Compound & Space group & Method & Result \\
\hline
Li10Zn3Ge4O16 & P1 & r²SCAN shifted to the HSE06 gap & RI (long-wavelength limit) 1.69; high-frequency relative permittivity 2.85; n(589 nm) 1.71; long-wavelength refractive-index anisotropy 0.017; Δn(589 nm) 0.018; Abbe number (ν_d) 48 \\
InHg2TlBr4 & No. 1 & r²SCAN+rVV10 & electron effective mass along a direction 8° from [1−10] 0.35 m0; electron effective mass along a direction 6° from [111] 0.85 m0; electron effective mass along a direction 5° from [11−1] 1.9 m0 \\
MgAs2S4 & C2/m & r²SCAN+rVV10 & electron effective mass along b 0.15 m0; electron effective mass at 8° from c* 1.3 m0; effective mass of electrons at an angle of 8° to the crystallographic a axis 3.0 m0 \\
Pu2LiKO4 & No. 63 & r²SCAN+U & VBM offset between the two spin channels 2.89 eV; onset of opposite-spin states above the bottom of the conduction band 0.91 eV \\
La5Au2In & I4/mcm & r²SCAN & electron occupation of the 5s subshell per indium atom 1.2; occupied In 5s band centre relative to E_F -5.23 eV; electron occupation of the 5p subshell per indium atom 2.3; occupied In 5p band centre relative to E_F -1.17 eV \\
UBa3LiS6 & No. 167 & r²SCAN+rVV10 & density of states effective mass for electrons 7.4 m0; effective density of states in the conduction band at 300 K 5e+20 per cm³; CB1–CB2 separation within the CBM spin channel 0.00 eV; m_h* (DOS) 25 m0; 300 K effective density of valence-band states N_V 3.1e+21 per cm³; spacing between the uppermost valence band and the next one of like spin 0.47 eV \\
Fr2PoBr4Cl2 & No. 139 & r²SCAN+rVV10 & hole effective mass in the ab plane 1.2 m0; m_h* along c 27 m0 \\
GaRu2ScC & No. 63 & r²SCAN & resistivity × MFP, worst axis 16.9 ×10⁻¹⁶ Ω m² \\
GaTi5As2 & No. 140 & r²SCAN & reflection dip wavelength λ_dip 410 nm; reflectivity at the dip wavelength 39 % \\
PtBi2Te & Pnma & r²SCAN+rVV10 & theoretical band-gap energy (incl. SOC) 0.00 eV \\
RuNiNb & No. 38 & r²SCAN & Nb 4d PDOS at E_F (states/eV/Nb atom) 0.50; Ni 3d PDOS at E_F (states/eV/Ni atom) 0.59; Ru 4d PDOS at E_F (states/eV/Ru atom) 0.52 \\
CaRbICl2 & No. 123 & r²SCAN+rVV10 & heat of formation -2.32 eV/atom \\
Al2ScLa & No. 123 & r²SCAN & mean atoms-in-molecules (AIM) charge on La 1.02 e; mean atoms-in-molecules (AIM) charge on Sc 1.33 e; mean atoms-in-molecules (AIM) charge on Al -1.17 e \\
AuNb3C & No. 63 & r²SCAN & elastic stiffness C44 37.2 GPa; elastic stiffness C55 64.2 GPa; elastic stiffness C66 107 GPa \\
RuFeZrHf & No. 216 & r²SCAN & ω_p 3.83 eV; square root of the mean-square Fermi velocity 5.18 ×10⁵ m/s; ρλ 18.7 ×10⁻¹⁶ Ω m² \\
Mo2SbS2 & No. 11 & r²SCAN & principal EFG component V_zz at the Sb site 33.9 ×10²¹ V/m²; EFG asymmetry parameter η at the Sb site 0.32; magnitude of C_Q(Sb) 445 MHz; highest NQR transition frequency for Sb 131 MHz \\
Y2Na2B2TeO10 & No. 14 & r²SCAN & density of states effective mass for electrons 0.73 m0; effective density of states in the conduction band at 300 K 1.6e+19 per cm³; energy separation to the next conduction band 0.57 eV; m_h* 15 m0; m_h* (DOS) 19 m0; 300 K effective density of valence-band states N_V 2e+21 per cm³ \\
ZnRh2CaSr & No. 44 & r²SCAN & 400–700 nm absorption cross section per volume of a sphere in water in the small-particle limit 19 μm²/μm³; 700–1350 nm absorption cross section per volume of a sphere in water in the small-particle limit 6.7 μm²/μm³ \\
MnU2N3 & Immm & r²SCAN & volume magnetization μ_0M 0.23 T; spin polarization of the density of states at the Fermi level 71 % \\
Ni6BP2 & P-62m & r²SCAN & 400–700 nm absorption cross section per volume of a sphere in water in the small-particle limit 13 μm²/μm³; 700–1350 nm absorption cross section per volume of a sphere in water in the small-particle limit 4.3 μm²/μm³ \\
Sr2Ge3 & No. 63 & r²SCAN & absorptive part of the interband relative permittivity at 0.5 eV 19; absorptive part of the interband relative permittivity at 0.75 eV 20; absorptive part of the interband relative permittivity at 1 eV 19; absorptive part of the interband relative permittivity at 1.25 eV 19; absorptive part of the interband relative permittivity at 1.5 eV 18; absorptive part of the interband relative permittivity at 2 eV 11 \\
PdCeCsS3 & No. 11 & r²SCAN+rVV10 & absorptive part of the interband relative permittivity at 0.5 eV 1.8; absorptive part of the interband relative permittivity at 0.75 eV 4.4; absorptive part of the interband relative permittivity at 1 eV 3.7; absorptive part of the interband relative permittivity at 1.25 eV 4.5; absorptive part of the interband relative permittivity at 1.5 eV 4.9; absorptive part of the interband relative permittivity at 2 eV 3.6 \\
UCuLiS3 & No. 63 & r²SCAN & net magnetic moment μ 0.33 μB per atom \\
VSe2 & Cmce & r²SCAN+rVV10 & electron occupation of the 3d subshell per vanadium atom 3.8; occupied V 3d band centre relative to the VBM -2.15 eV; electron occupation of the 4p subshell per selenium atom 4.4; occupied Se 4p band centre relative to the VBM -3.00 eV \\